compound, case, theory, remark, "Hf 4f7/2 binding energy (referenced to the vacuum level of the adsorbate-free surface, calibrated to one measured line) [eV]"
"hydroxylated monoclinic HfO2(-111), with 2.3 terminal OH and 2.3 bridging OH per nm²", "surface Hf atom (bonded to 6 O, and to O of the adsorbate; 1.6 Å below the adsorbate-free surface's top heavy atom) beside the adsorbed product of the step O-GaEt2* + H2O → O-GaEt(OH)* + C2H6 (earlier: GaEt3 binds at O-H and loses Et as C2H6), coverage 0.76 per nm²", PBEsol ΔSCF on r²SCAN+rVV10 geometries, "its lab check passed, but had no case like this; its calibration, in a metal, may not carry over; the product may have lower forms; less sure for a transition metal in a compound", 21.11
α-cristobalite SiO2(101) with 2.4 OSiMe3 and 2.4 OH per nm², "Hf atom (in a molecule with no bond to the surface; bonded to 4 N) of intact adsorbed Hf(NEt2)4, coverage 0.61 per nm²", HSE06 ΔSCF on r²SCAN+rVV10 geometries, "its lab check passed, but had no case like this; one of several forms of this termination; its calibration, in a metal, may not carry over; less sure for a transition metal in a compound", 19.44